Simulation summary

Calculations on FeAuNi [I4mm] with r2SCAN meta-GGA yield an incompressibility of 173 GPa.